We ran HSE06 on ScAsO4 (P2/c) and found that its calculated minimum direct energy gap is 5.19 eV, its crystal density is 4.97 g/cm3 and its decomposition energy ΔE<sub>d</sub> (compound minus competing phases) is 95 meV per atom.